Calculated properties

1. InSi2P (Pmn21), (110) surface: r2SCAN+rVV10 ionization potential 5.2 eV
2. (SF3)(BF4) (P-3), (10-11) surface: r2SCAN+rVV10 ionization potential 8.5 eV
3. BeSiSb2(100) surface (No. 122): r2SCAN+rVV10 ionization potential 5.2 eV
4. IrRhAg2S4(10-10) surface (No. 164): r²SCAN ionization potential 5.4 eV
5. ScSbTe3 (Pnma), (001) surface: r2SCAN+rVV10 ionization potential 5.1 eV
6. SmTl2Cl5(101) surface (No. 62): r2SCAN+rVV10 (remark: 4f levels left out) ionization potential 6.5 eV
7. Mg2CaN2(0001) surface (No. 164): r²SCAN ionization potential 3.2 eV
8. La2SrO4(001) surface (No. 62): r²SCAN ionization potential 5.3 eV